Calculated properties

Within PBEsol, InCuAuTi in #216 is found to have an elastic constant C44 of 73.53 GPa and a Poisson's ratio (Hill average) of 0.402. Within HSE06, the (100) surface of AgCuZn2 in I-4m2 (5.6 Å film) is found to have a work function of 4.3 eV. The (10-10) surface of Hf6AlAs2 in P-62m (18.8 Å film) was studied in SevenNet-l3i5 (machine-learned potential), where its surface energy equals 1.1 J/m². Within PBEsol, the (010) surface of CdSnHg2Se4 in Pmn21 (15.0 Å film) is found to have an ionization energy of 4.6 eV. The C_Si defect in α-cristobalite silica in #92 (sublattice concentration 1/16) was studied in r2SCAN, where its lattice constant a equals 4.877 Å, its lattice constant c equals 6.796 Å, its mean distance from the doped site to its 4 nearest neighbours equals 1.391 Å and its change in volume per atom equals -6.065 %. A (010) film of IrCo (about 8 Å thick ({0001} on the underlying hexagonal axes)) was studied in PBEsol, where its work function equals 5.4 eV. The Ge_Se defect (6-fold site) in Sb2Se2Te in #160 (sublattice concentration 1/14) was studied in rVV10, where its calculated widest gap near the Fermi level equals 0.209 eV and its calculated gap between filled and empty levels equals 0.000 eV. Within r2SCAN+D3(BJ)-ATM, the N_Br (q = 0) defect in Ba2CN2BrI in #8 (28-site supercell, all Δμ = 0 relative to the elemental phases) (remark: doubtful: it relaxed to a cell whose proportions differ from the given one's by over 8%) is found to have a formation energy of 6.3 eV. Within PBEsol, the (100) surface of Pu2Pd2In in P4/mbm (11.1 Å film) (remark: not the ground state) is found to have a work function of 3.1 eV. Sn2NbZrS8 in #6 was studied in HSE06+D3(BJ), where its density of states within about 0.4 eV of the Fermi level equals 0.185 states/eV per atom. Within r2SCAN+rVV10, CrNa3O4(100) in #121 (12.5 Å thin film) (remark: doubtful: it includes the strain energy of another functional's geometry) is found to have a surface energy of 0.8 J/m². AlAuTi in #63 was studied in r2SCAN, where its bulk modulus equals 144 GPa.